{"formula": "Zn2CaSrCl8", "sg": "#82", "xc": "DFT-r2SCAN", "remark": "doubtful", "directional harmonic mean hole mass ⟨1/m_h*⟩⁻¹ [m_e]": 1.672}
{"formula": "NaAgSe", "sg": "P63/mmc", "xc": "HLE16", "directional harmonic mean hole mass ⟨1/m_h*⟩⁻¹ [m_e]": 0.331}
{"formula": "Zn4Mg2S5Te", "sg": "#143", "xc": "DFT-PBEsol", "directional harmonic mean hole mass ⟨1/m_h*⟩⁻¹ [m_e]": 0.430, "modulus of rigidity (Hill average) [GPa]": 24.45, "Young's modulus (Voigt–Reuss–Hill average) [GPa]": 65.16, "C11 [GPa]": 101.5, "C12 [GPa]": 52.44, "C13 [GPa]": 42.24}
{"formula": "SnMg4Se5", "sg": "#71", "xc": "DFT-r2SCAN", "directional harmonic mean hole mass ⟨1/m_h*⟩⁻¹ [m_e]": 0.216}